{"formula": "amorphous Al2O3 on β-Ga2O3(-201)", "case": "O atom (bonded to 3 Al at 1.74 to 1.99 Å; 2.0 Å from the defect's centre; 4.1 Å into the amorphous Al2O3 from the interface) at an O vacancy (charge +2; 2.6 Å into the amorphous Al2O3 from the interface) in a stack", "xc": "r2SCAN ΔSCF on HSE06 geometries", "remark": "atoms' shifts narrowly missed their lab check; one small model of the interface; the glass has partly ordered; includes a wider rearrangement of the stack", "defect-induced shift in the O 1s binding energy of the same atom [eV]": 1.49}
{"formula": "a-Al2O3-coated a-InGaZnO4", "case": "O atom (bonded to 1 O at 1.45 Å and 2 Zn at 2.15 to 2.17 Å; bonded to the added O; 5.4 Å into the amorphous InGaZnO4 from the interface) at interstitial O (charge 0; 5.3 Å into the amorphous InGaZnO4 from the interface) in a stack", "xc": "HSE06 ΔSCF", "remark": "atoms' shifts narrowly missed their lab check; one small model of the interface; includes a wider rearrangement of the stack", "O 1s XPS peak shift toward higher binding energy from the average position inside the amorphous InGaZnO4 before the defect is introduced [eV]": 1.39}
{"formula": "clean Pd(111) surface", "case": "O atom (in C5MoO5; bonded to C; O-C 1.16 Å; one of 3 alike) of reacted Mo(CO)6 (split into C5MoO5 (on Pd) and CO (on Pd)), adsorption density 0.95 nm⁻²", "xc": "PBEsol ΔSCF on r2SCAN+rVV10 geometries", "remark": "not checked against measurements; other products may be lower", "O 1s XPS chemical shift (work function of the adsorbate-free surface added) from O bound to C in gas-phase molybdenum hexacarbonyl [eV]": -3.09}
{"formula": "Mo(110)/m-HfO2(010)/Mo(110) MIM structure with 5.6 added oxygen atoms per nm²", "case": "added O atom (bonded to 1 Hf at 1.98 Å and 2 Mo at 2.00 to 2.06 Å; 1.5 Å outside the electrode's outer plane) at interstitial O (1.5 Å outside the electrode's outer plane) in a stack", "xc": "PBEsol ΔSCF on r2SCAN geometries", "remark": "atoms' shifts narrowly missed their lab check; one small model of the interface; the shift's zero is unsure by a few tenths of an eV", "O 1s BE shift (zero at the mean line of defect-free monoclinic HfO2(010), 3–5.5 Å from the metal) [eV]": -0.74, "O 1s binding energy shift due to initial-state effects, taking as reference the mean line 3 to 5.5 Å from the metal in the defect-free monoclinic HfO2(010) film [eV]": 0.02, "total minus initial-state O 1s binding-energy shift, both referenced to the average 3–5.5 Å from the metal in monoclinic HfO2(010) without the defect [eV]": -0.76}
{"formula": "surface-hydroxylated m-HfO2(-111) (2.3 OH_t and 2.3 OH_br per nm²)", "case": "O atom (in MoO2; bonded to Mo) of the adsorbed product of the step O-H* + O-MoO2Cl* → (O)2MoO2* + HCl (earlier: MoO2Cl2 binds at O-H and loses Cl as HCl), adsorption density 0.76 nm⁻²", "xc": "HSE06 ΔSCF on r2SCAN+rVV10 geometries", "remark": "not checked against measurements; the product may have lower forms", "O 1s binding energy minus that of O bonded to Mo in gaseous MoO2Cl2 [eV]": -3.07}
{"formula": "gallium zinc oxide (amorphous, 1 Ga per 5 Zn)", "case": "O atom (of a hydroxyl; neighbours Ga at 1.86 Å (which has 4 O), Zn at 2.05 Å (4 O); H at 0.983 Å; 0.98 Å from the defect) at interstitial H (charge -1; as a hydroxyl; nearest metals Ga at 2.4 Å, Zn at 2.4 Å, Zn at 2.8 Å, Zn at 3.0 Å and Zn at 3.1 Å)", "xc": "HSE06 ΔSCF on r2SCAN geometries", "remark": "a learned potential made the glass; metals trap two of the electrons, and in HSE06 such forms are almost never as stable as charge +1; includes a lasting rearrangement of the glass; without the cell's charged background, about 0.2 eV higher per unit of positive charge", "XPS chemical shift ΔEb of the O 1s level relative to its mean in the defect-free film [eV]": 1.50}
{"formula": "nitrided SiO2 on the polar faces of 4H-SiC", "case": "O atom (bonded to 2 Si at 1.61 to 1.63 Å with an angle of 171°; 2.7 Å from the defect's centre; 1.4 Å into the amorphous SiO2 from the interface at the C face (000-1) of 4H-SiC) at a C dangling bond (backed by three Si) with added F (charge 0; 0.2 Å into the 4H-SiC from the interface at the C face (000-1) of 4H-SiC) in a stack", "xc": "HSE06 ΔSCF", "remark": "atoms' shifts narrowly missed their lab check; one small model of the interface", "defect-induced shift in the O 1s binding energy of the same atom [eV]": -0.19}
{"formula": "amorphous-SiO2/β-Ga2O3(001) stack", "case": "O atom (bonded to 2 Si at 1.62 to 1.63 Å with an angle of 130°; 6.2 Å into the amorphous SiO2 from the interface) in a stack", "xc": "r2SCAN ΔSCF on HSE06 geometries", "remark": "atoms' shifts narrowly missed their lab check; one small model of the interface; includes this model's interface dipole", "O 1s CLS vs. the average BE in the β-Ga2O3 interior [eV]": 0.85}
{"formula": "(101) surface of α-cristobalite SiO2 with a single-silanol density of 4.9 nm⁻²", "case": "O atom (in C2H5Cl2HfO2; bonded to C and Hf; accepting an H bond from O) of the adsorbed product of the step O-HfCl3* + glycol → O-HfCl2(OCH2CH2OH)* + HCl (earlier: HfCl4 binds at O-H and loses Cl as HCl), adsorption density 0.61 nm⁻²", "xc": "r2SCAN ΔSCF on r2SCAN+rVV10 geometries", "remark": "not checked against measurements; the product may have lower forms", "core-level O 1s binding-energy shift (relative to O bonded to H and C in gaseous glycol, a mean over 2 such atoms) [eV]": -1.43, "initial-state part of the O 1s shift (relative to O bonded to H and C in gaseous glycol, a mean over 2 such atoms) [eV]": 0.66, "final-state (screening) part of the O 1s shift (relative to O bonded to H and C in gaseous glycol, a mean over 2 such atoms) [eV]": -2.09}
{"formula": "amorphous phase of In-Ga-Zn-O with 2:3:1 cation stoichiometry", "case": "O atom (neighbours Ga at 1.89 Å (which has 4 O), In at 2.08 Å (6 O), In at 2.12 Å (6 O); 3.74 Å from the defect) at interstitial H (charge -1; as H on metal; nearest metals Ga at 1.9 Å, Ga at 2.0 Å, In at 2.0 Å, Zn at 2.6 Å and In at 3.3 Å)", "xc": "LAK ΔSCF on r2SCAN geometries", "remark": "not checked against measurements; a learned potential made the glass; usually not the lowest form at this charge; without the cell's charged background, about 0.2 eV higher per unit of positive charge", "XPS chemical shift ΔEb of the O 1s level relative to its mean in the defect-free film [eV]": -0.05}
{"formula": "indium gallium oxide (amorphous, 1 In per 2 Ga)", "case": "O atom (of a hydroxyl; neighbours Ga at 2.09 Å (which has 5 O), In at 2.23 Å (5 O), In at 2.35 Å (6 O); H at 1.007 Å; 1.01 Å from the defect) at interstitial H (charge +1; as a hydroxyl; nearest metals Ga at 2.3 Å, In at 2.4 Å, In at 2.6 Å, Ga at 2.7 Å and In at 2.9 Å)", "xc": "LAK ΔSCF on r2SCAN geometries", "remark": "a learned potential made the glass; without the cell's charged background, about 0.2 eV higher per unit of positive charge", "XPS chemical shift ΔEb of the O 1s level relative to its mean in the defect-free film [eV]": 0.72}
{"formula": "amorphous phase of In-Ga-Zn-O with 1:2:1 cation stoichiometry", "case": "O atom (of a hydroxyl; neighbours Ga at 1.89 Å (which has 5 O), Ga at 2.05 Å (5 O); H at 1.001 Å; 1.0 Å from the defect) at interstitial H (charge +1; as a hydroxyl; nearest metals Ga at 2.4 Å, Ga at 2.4 Å, Zn at 2.6 Å, Zn at 2.7 Å and In at 2.8 Å)", "xc": "HSE06 ΔSCF on r2SCAN geometries", "remark": "a learned potential made the glass; without the cell's charged background, about 0.2 eV higher per unit of positive charge", "XPS chemical shift ΔEb of the O 1s level relative to its mean in the defect-free film [eV]": 1.25}
{"formula": "ZrO2/SiO2 on a (001)-oriented silicon substrate", "case": "O atom (bonded to 2 Si at 1.59 to 1.67 Å with an angle of 139°; 3.5 Å from the defect's centre; 0.8 Å into the amorphous SiO2 from the Si/SiO2 interface at the channel's lower face) at a Si dangling bond (backed by three Si) (charge -1; 0.4 Å into the Si from the Si/SiO2 interface at the channel's lower face) in a stack", "xc": "PBEsol ΔSCF on HSE06 geometries", "remark": "atoms' shifts narrowly missed their lab check; one small model of the interface", "O 1s core-level shift relative to the mean binding energy inside the defect-free amorphous SiO2 on the channel's upper face [eV]": -1.09, "ΔEIS(O 1s) relative to the mean line in defect-free amorphous SiO2 on the channel's upper face [eV]": -0.46, "final-state part of the O 1s CLS referenced to the defect-free amorphous SiO2 mean line on the channel's upper face [eV]": -0.63}
{"formula": "amorphous Al2O3 between TaN(001) electrodes with 4.8 more O per nm²", "case": "O atom (bonded to 3 Al at 1.77 to 2.11 Å; 2.1 Å from the defect's centre; 3.4 Å into the amorphous Al2O3 from the electrode's outer plane) at an O vacancy (2.0 Å into the amorphous Al2O3 from the electrode's outer plane) in a stack", "xc": "r2SCAN ΔSCF", "remark": "atoms' shifts narrowly missed their lab check; one small model of the interface; the stack has a lower, rebuilt form; includes a wider rearrangement of the stack; the shift's zero is unsure by a few tenths of an eV", "EB(O 1s) − ⟨EB⟩(O 1s in defect-free amorphous Al2O3, 3–5.5 Å from the metal) [eV]": -0.05}
{"formula": "C-type yttrium(III) oxide", "case": "germanium-hydrogen pair (Ge_Y–H_i), charge +2, on the Y site with 6 O at 2.25 to 2.33 Å, atom: O with 1 H at 0.99 Å, 3 Y at 2.28 to 2.33 Å and 1 O at 2.61 Å, 1.0 Å from the defect", "xc": "r2SCAN ΔSCF", "remark": "such values missed their lab check", "O 1s core-electron binding energy shift (ΔCEBE) relative to the pristine lattice [eV]": 2.60, "initial-state O 1s binding-energy shift with respect to the pristine crystal [eV]": 1.86, "screening contribution to the O 1s binding-energy shift with respect to the pristine crystal [eV]": 0.74}
{"formula": "gallium(III) arsenide (GaAs)", "case": "gallium-oxygen pair (Ga_As–O_As), charge +1, atom: O with 3 Ga at 1.98 to 2.01 Å, part of the defect", "xc": "HSE06 ΔSCF on r2SCAN geometries", "remark": "such values missed their lab check; the ground state's spin is unsure; one k-point can split like atoms by about 0.3 eV", "O 1s BE shift referenced to the oxygen-on-arsenic defect with charge +1 [eV]": -0.09}